Formula	System	Theory	Remark	(+/-) charge transition level below the CBM [eV]	(+1/-1) charge transition level below the conduction band minimum, after any downhill hop in each charge state [eV]
interstitial H in amorphous In-Ga-Zn oxide (In:Ga:Zn = 1:2:1)	mean over sites	HSE06 (relaxed in HSE06)	a learned potential made the glass; not checked against measurements; the RPA puts such levels lower in energy; some of its traps are shallow in r2SCAN, and may ionise in a larger cell	-0.47	-0.48